Computed values

Mo(CO)6 adsorbed on a full inhibitor layer of 1,2,4-triazole (bound by triazole → C2H2N3* + ½ H2; 5.6 per nm²) on bare TiN(100) (1.78 nm² cell) was studied in r2SCAN+rVV10 (remark: not checked against measurements), where its molecular adsorption energy (negative if bound) equals -0.67 eV.
The reaction O-H* + Ru(tmm)(CO)3 → O-Ru(CO)3(tmm·H)* (Ru(tmm)(CO)3 = tricarbonyl(trimethylenemethane)ruthenium) at a full inhibitor layer of (dimethylamino)dimethyl(octyl)silane (bound by SiMe2(nOct)(NMe2) + H* → SiC10H23* + C2H7N; 2.8 per nm²) on amorphous SiO2 with 4.1 OH per nm² (1.45 nm² cell, gas at 10 Pa) was studied in transition-state theory on rev-vdW-DF2//r2SCAN+rVV10 (remark: not checked against measurements; from a constrained structure, not a true saddle; one patch of a glass that a learned potential made; the slab has a lower form; with estimated vibrations), where its Arrhenius activation energy of the reaction from the adsorbed state (250 °C) equals 4.35 eV, its log10 of the rate constant of the reaction from the adsorbed state in s⁻¹ (250 °C) equals -30.0 and its log10 of the reaction probability per collision (250 °C) equals -41.9.
(tert-butylimido)tris(dimethylamido)tantalum adsorbed on a full inhibitor layer of (dimethylamino)trimethylsilane (bound by SiMe3(NMe2) → SiC5H14N* + ½ H2; 2.0 per nm²) on Mo(110) (clean surface) (in-plane cell area 1.54 nm²) was studied in r2SCAN+rVV10 (remark: not checked against measurements), where its molecular adsorption energy (negative if bound) equals -0.67 eV.
Bis(cyclopentadienyl)dimethylhafnium adsorbed on a full inhibitor layer of pyridine (bound by pyridine → C5H4N* + ½ H2; 4.7 per nm²) on Cu(111) (clean surface) (10 Pa gas pressure, 1.48 nm² cell) was studied in transition-state theory on r2SCAN+rVV10 (remark: not checked against measurements; with estimated vibrations), where its log10 of the equilibrium fractional coverage by the intact molecule, ignoring reactions (250 °C) equals -8.8.
Within transition-state theory on ωB97M-V//r2SCAN+rVV10, the reaction [C2H6N]* + MoO2Cl2 → Cl* + [C2H6N]MoO2Cl at a full inhibitor layer of (dimethylamino)trimethylsilane (bound by SiMe3(NMe2) + F* → C2H6N* + SiC3H9F; 2.5 per nm²), less one molecule per cell, on amorphous HfO2 slab terminated by 6.7 F per nm² (10 Pa gas pressure, 1.19 nm² cell) (remark: not checked against measurements; one patch of a glass that a learned potential made; other bonds change too; the slab has a lower form; with estimated vibrations) is found to have a log10 of the net rate per site in s⁻¹, ignoring competing reactions (250 °C) of -9.7, a log10 of the net rate per site in s⁻¹, ignoring competing reactions (400 °C) of -7.8 and a log10 of the net rate per site in s⁻¹, ignoring competing reactions (550 °C) of -6.5.
Within transition-state theory on rev-vdW-DF2//r2SCAN+rVV10, tetrakis(dimethylamido)hafnium adsorbed on a full inhibitor layer of aniline (bound by aniline → C6H6N* + ½ H2; 4.0 per nm²), less one molecule per cell, on Ru(0001) + (2×2)-O_hcp at θ = 1/4 (in-plane cell area 1.76 nm²) (remark: not checked against measurements; with estimated vibrations) is found to have a Arrhenius activation energy of molecular desorption (250 °C) of 0.79 eV, a log10 of the rate constant of molecular desorption in s⁻¹ (150 °C) of 9.6, a log10 of the rate constant of molecular desorption in s⁻¹ (250 °C) of 11.5 and a log10 of the rate constant of molecular desorption in s⁻¹ (350 °C) of 12.7.
The reaction Ru(tmm)(CO)3 → Ru(tmm)(CO)2* + CO (Ru(tmm)(CO)3 = tricarbonyl(trimethylenemethane)ruthenium) on clean a-Al2O3 surface (in-plane cell area 1.11 nm²) was studied in optB88-vdW//r2SCAN+rVV10 (remark: not checked against measurements; one patch of a glass that a learned potential made), where its reaction energy (from the separated reactants to the adsorbed products) equals -0.17 eV, its reaction energy (from the separated reactants to the separated products) equals 0.07 eV and its desorption energy of the gaseous product equals 0.24 eV.
HfCl4 adsorbed on a full inhibitor layer of aniline (bound by aniline → C6H6N* + ½ H2; 3.5 per nm²) on tungsten (110) surface with an ordered (2×1) oxygen adlayer in three-fold hollows at half-monolayer coverage (in-plane cell area 1.70 nm²) was studied in transition-state theory on r2SCAN+rVV10 (remark: not checked against measurements; with estimated vibrations), where its log10 of the rate constant of molecular desorption in s⁻¹ (150 °C) equals 12.4.
Tricarbonyl(trimethylenemethane)ruthenium adsorbed on a full inhibitor layer of ethanol (bound by EtOH + OH* → C2H5O* + H2O; 5.7 per nm²) on Co native oxide surface model: wurtzite CoO(0001), 5.7 OH/nm², all bridging (in-plane cell area 1.40 nm²) was studied in r2SCAN+rVV10 (remark: not checked against measurements), where its molecular adsorption energy (negative if bound) equals -0.38 eV.
Within transition-state theory on rev-vdW-DF2//r2SCAN+rVV10, the reaction O-H* + MoOCl4 → O-MoOCl3* + HCl on a-InGaZnO4 (6.9 OH/nm²) (10 Pa gas pressure, 1.16 nm² cell) (remark: this method missed its lab check on sticking probabilities; a higher saddle may lie on the way; an unconfirmed saddle; from a constrained structure, not a true saddle; includes a rearrangement of the surface; one patch of a glass that a learned potential made; the adsorbed molecule has a nearly broken bond; the slab has a lower form; with estimated vibrations) is found to have a Arrhenius activation energy of the reaction from the adsorbed state (250 °C) of 1.53 eV and a log10 of the rate constant of the reaction from the adsorbed state in s⁻¹ (250 °C) of -1.2.
Within transition-state theory on HSE06-D3(BJ)//r2SCAN+rVV10, the reaction O-H* + Ru(EtCp)2 → O-Ru(EtCp)* + EtCpH (Ru(EtCp)2 = bis(ethylcyclopentadienyl)ruthenium) on Si0.5Ge0.5(100) with OH on each dimer's Si and H on its Ge, on alternate sides of the row (10 Pa gas pressure, 1.22 nm² cell) (remark: r2SCAN+rVV10 missed its lab check on sticking probabilities; an upper limit; one random arrangement of the alloy) is found to have a log10 of the net rate per site in s⁻¹, ignoring competing reactions (150 °C) of -16.6, a log10 of the net rate per site in s⁻¹, ignoring competing reactions (250 °C) of -13.8, a log10 of the net rate per site in s⁻¹, ignoring competing reactions (350 °C) of -11.9 and a log10 of the net rate per site in s⁻¹, ignoring competing reactions (450 °C) of -10.5.
The reaction Si-H* + MoCl5 → Si-MoCl4* + HCl on 4H-SiC(0001) with 1 ML of H (one atop each surface Si) (in-plane cell area 0.98 nm²) was studied in optB88-vdW//r2SCAN+rVV10 (remark: not checked against measurements; on the hexagonally stacked one of this polytype's two terraces), where its reaction energy (from the separated reactants to the separated products) equals 1.46 eV.
Within transition-state theory on rev-vdW-DF2//r2SCAN+rVV10, MoO2Cl2 adsorbed on a full inhibitor layer of butanethiol (bound by BuSH + NH2* → C4H9S* + NH3; 3.4 per nm²), less one molecule per cell, on NH2- and H-passivated Si(100)-(2×1) with one of each on every dimer and the NH2 groups lined up on a single side of the row (in-plane cell area 1.18 nm²) (remark: not checked against measurements; with estimated vibrations) is found to have a Arrhenius activation energy of molecular desorption (400 °C) of 1.00 eV, a log10 of the rate constant of molecular desorption in s⁻¹ (250 °C) of 6.5, a log10 of the rate constant of molecular desorption in s⁻¹ (400 °C) of 8.7 and a log10 of the rate constant of molecular desorption in s⁻¹ (550 °C) of 10.0.
The reaction O-[C6H11]* + MoCl5 → O-MoCl4* + [C6H11]Cl at a full inhibitor layer of 3-hexyne (bound by hexyne + H* → C6H11*; 2.7 per nm²), less one molecule per cell, on amorphous WO3 with 4.1 OH per nm² (a model of tungsten's native oxide) (1.46 nm² cell, gas at 10 Pa) was studied in transition-state theory on optB88-vdW//r2SCAN+rVV10 (remark: not checked against measurements; a higher saddle may lie on the way; from a constrained structure, not a true saddle; may be too low, as electrons probably enter the slab's coarsely sampled conduction band; one patch of a glass that a learned potential made; other bonds change too; with estimated vibrations), where its log10 of the net rate per site in s⁻¹, ignoring competing reactions (250 °C) equals -22.3, its log10 of the net rate per site in s⁻¹, ignoring competing reactions (400 °C) equals -17.6 and its log10 of the net rate per site in s⁻¹, ignoring competing reactions (550 °C) equals -14.6.
Bis(ethylcyclopentadienyl)ruthenium adsorbed on a full inhibitor layer of (dimethylamino)trimethylsilane (bound by SiMe3(NMe2) + H* → SiC3H9* + C2H7N; 2.5 per nm²) on amorphous Si2N2O (1.7 NH2/nm², 3.4 OH/nm², 3.4 NH/nm²) (in-plane cell area 1.18 nm²) was studied in transition-state theory on ωB97M-V//r2SCAN+rVV10 (remark: not checked against measurements; one patch of a glass that a learned potential made; the slab has a lower form; with estimated vibrations), where its Arrhenius activation energy of molecular desorption (250 °C) equals 0.67 eV, its log10 of the rate constant of molecular desorption in s⁻¹ (150 °C) equals 10.2, its log10 of the rate constant of molecular desorption in s⁻¹ (250 °C) equals 11.8 and its log10 of the rate constant of molecular desorption in s⁻¹ (350 °C) equals 12.8.
Tricarbonyl(trimethylenemethane)ruthenium adsorbed on a full inhibitor layer of butylphosphonic acid (bound by BuPO3H2 + OH* → PC4H10O3* + H2O; 3.8 per nm²) on disordered RuO2 on Ru(0001) with an OH density of 3.8 nm⁻² (ruthenium native-oxide model) (in-plane cell area 1.57 nm²) was studied in transition-state theory on rev-vdW-DF2//r2SCAN+rVV10 (remark: not checked against measurements; its electronic state is in doubt; one patch of a glass that a learned potential made; with estimated vibrations), where its Arrhenius activation energy of molecular desorption (250 °C) equals 0.47 eV, its log10 of the rate constant of molecular desorption in s⁻¹ (150 °C) equals 11.9 and its log10 of the rate constant of molecular desorption in s⁻¹ (250 °C) equals 13.0.